Simulation summary

[r2SCAN meta-GGA] ZnTeO4 (P2/c): me* = 0.27 mₑ
[r2SCAN meta-GGA] MgAg2SiSe2S2 (Pc): ΔEf = -0.71 eV/atom
[HSE06 hybrid DFT] BaSrCuAs2 (Cmc21), applied [001]–[010] shear of +3%: calculated electronic band gap = 0.00 eV
[DFT-LDA] 3R-WS2 (R3m), at 0.5 GPa: calculated electronic band gap = 0.91 eV; vs measured: WS2 (3R, R3m) at ambient pressure: optical gap = 2.07 eV
[DFT (PBEsol)] CaAgSn3 (I4mm), constrained to the BaAgSn3 lattice: average distance from each atom to its closest neighbor = 2.911 Å, mean bond length between the Ca site and its 17 nearest neighbours = 3.782 Å
[WC] LaZnAl (P-6m2): ΔEf = -0.39 eV/atom
[DFT (PBEsol)] Ti4HfC4 (I4/m): density of electronic states g(E) within roughly 0.2 eV on either side of the Fermi level = 0.276 states/eV per atom, G_VRH = 160.4 GPa, E_VRH = 386.0 GPa, elastic stiffness c11 = 444.9 GPa, elastic stiffness c12 = 87.65 GPa, elastic stiffness c13 = 96.40 GPa
[N12-SX] K2HfF4BrCl (Cm), under 3 GPa pressure: calculated electronic band gap = 6.66 eV
[HSE06 hybrid DFT] PtRhCuAl (P42/mmc): ΔEf = -0.78 eV/atom
[r²SCAN+D3(BJ)-ATM] SbAlPAs (R3m): ΔEf = -0.07 eV/atom
[DFT (PBEsol)] Ba2Cu2CoO2S2 (I4/mmm), under 3 GPa pressure: mean atomic volume = 15.8 Å³/atom
[r²SCAN+D3(BJ)] WHfS4 (P-6m2): ΔEf = -1.24 eV/atom
[r2SCAN meta-GGA] TaSi3Ge4 (R3m): density of electronic states g(E) within roughly 0.2 eV on either side of the Fermi level = 0.497 states/eV per atom
[r2SCAN meta-GGA] Li4CuNBrCl (Imm2), (010)-plane biaxial strain: -1%: min. optical phonon freq. at Γ (imag. as negative) = 88.46 cm^-1, mean electronic dielectric constant ε∞ = 4.153, isotropically averaged refractive index n(λ → ∞) = 2.038
[r2SCAN meta-GGA] MgZrZn (P4/nmm), (001)-plane biaxial strain: +1.2% (remark: without LO-TO splitting): highest Γ-point phonon frequency = 243 cm^-1
[r²SCAN+SOC] CaAu2AgZn2 (P-3m1), -3% biaxial strain in the (0001) plane: mean atomic volume = 18.7 Å³/atom
[DD-RSH-CAM] InGaS2Se (Cm), (001)-plane biaxial strain: +1.5%: calculated direct band gap = 1.927 eV
[HSE06 hybrid DFT] δ-AuSn, uniaxial [0001] strain of -1%: min. optical phonon freq. at Γ (imag. as negative) = 51.21 cm^-1
[HSE06 hybrid DFT] ScCd3AlO6 (R3m), under 4 GPa pressure: relative change in volume ΔV/V0 = -2.709 %
[BEEF-vdW] ordered PdSe0.75S1.25 (P3m1): mean atomic volume = 19.7 Å³/atom
[LDA (VWN)] CaPd2Sn (R-3m): calculated electronic band gap = 0.00 eV
[DFT (PBEsol)] Hf2NbAl (P4/mmm): B0 = 130 GPa
[PET-MAD-S 1.6 (machine-learned potential)] CsKGaInCl6 (R3): ΔEf = -1.65 eV/atom
[DFT (PBEsol)] LuCoSi (P4/nmm): mean atomic volume = 15.8 Å³/atom
[r2SCAN meta-GGA] K2Li2SrP2 (R-3m): ΔEf = -0.73 eV/atom
[r2SCAN meta-GGA] La2PtNiZn4 (Amm2), constrained to the La2PtAuZn4 lattice: average distance from each atom to its closest neighbor = 2.619 Å, mean bond length between the Ni site and its 9 nearest neighbours = 2.776 Å
[r²SCAN+rVV10] Sc2InYN4 (Cm): calculated electronic band gap = 1.35 eV
[SevenNet-0 (machine-learned potential)] ScInO (R-3m) (remark: doubtful: it relaxed to a cell whose proportions differ from the given one's by over 8%): elastic stiffness c11 = 52.55 GPa, elastic stiffness c12 = 64.47 GPa, elastic stiffness c13 = 11.61 GPa, elastic stiffness c33 = 53.30 GPa, elastic stiffness c44 = -72.47 GPa
[LDA (VWN)] TiCd2 (P4/nmm), on the lattice of TiAg2: density of electronic states g(E) within roughly 0.2 eV on either side of the Fermi level = 0.661 states/eV per atom
[r2SCAN meta-GGA] AlCdPt2In2 (P-4m2), on the lattice of MgCdPt2In2: density of electronic states g(E) within roughly 0.2 eV on either side of the Fermi level = 0.364 states/eV per atom
[DFT (PBEsol)] Y2ScAg3 (P4/mmm): min. optical phonon freq. at Γ (imag. as negative) = 66.59 cm^-1, phonon-limited basal-plane resistivity at 300 K = 20.93 μΩ cm, c-axis ρe-ph at 300 K = 23.87 μΩ cm, λ = 0.341, electronic MFP λe (T = 300 K) = 6.097 nm
[GFN1-xTB (tight binding)] GeSi5 (I-4m2), -2% uniaxial strain along [110]: calculated direct band gap = 0.462 eV